Computed values

amorphous InGaZnO_x (In/Ga/Zn molar ratio 4/2/3), O atom (of those within 4 Å) whose 1s level changes most at an O vacancy (charge +2) by HSE06 ΔSCF on r2SCAN geometries (remark: not checked against measurements; a learned potential made the glass; without the cell's charged background, about 0.2 eV higher per unit of positive charge; some sites aren't minima in HSE06; some sites include a lasting rearrangement of the glass) → site-averaged O 1s CLS (21 sites, site BE minus mean O BE in the defect-free film) 0.49 eV, O 1s core-level binding energy shift relative to the O average in the defect-free film (minimum over 21 sites) -1.03 eV, highest of 21 site-resolved oxygen 1s binding-energy shifts, with the oxygen mean in the defect-free film taken as zero 1.54 eV, average O 1s binding energy shift of the 3 O atoms coordinated by 2 In, 1 Ga and 1 Zn, with respect to the O average in the defect-free film 0.84 eV, average O 1s BE shift for the 3 sites with 3 In and 1 Zn nearest neighbors (vs. the O mean in the defect-free film) 0.15 eV
dissociation of adsorbed Si₃H₈ into adsorbed SiH₃SiH₂SiH₂ and H on Ni/Si-terminated NiSi(111) at a preadsorbed Si coverage of 2.6 nm⁻², in-plane cell area 1.16 nm² by optB88-vdW//rev-vdW-DF2 (remark: the same calculation in rev-vdW-DF2 missed its lab check on clean surfaces' barriers) → activation barrier relative to the adsorbed reactant 0.55 eV, reverse barrier height, Eb,rev, from products at infinite separation on the surface 1.31 eV, transition-state energy relative to the gas-phase reactant -0.09 eV
solid Mo(C16H20)(Me)2 (C16H20 has SMILES CC(C)(c1ccc[cH-]1)C(C)(C)c1ccc[cH-]1), molecular crystal, P21/c symmetry, primitive-cell Z = 4, hypothetical structure with the W analogue as template by r2SCAN+rVV10//rev-vdW-DF2 (remark: the same calculation in rev-vdW-DF2 missed its lab check on differences between like compounds) → static sublimation energy without vibrational contributions 122.4 kJ/mol, ΔH_sub(298 K) estimated as ΔE_static − 2RT 117.4 kJ/mol
Sn_6 on clean TiN(100), putative global minimum, unreacted with the surface by RPBE (remark: the same calculation in r2SCAN+rVV10 missed its lab check; a larger cell may hold a lower, longer shape) → average adatom–adatom binding energy per atom of the cluster, isolated-adatom reference (positive = attractive) 0.42 eV, energy released per atom on forming the adsorbed cluster from free gas-phase atoms (positive if exothermic) 2.52 eV, E_4 + E_2 − EN (adsorbed clusters, N the total number of atoms) 0.74 eV, E_3 + E_3 − EN (adsorbed clusters, N the total number of atoms) 0.48 eV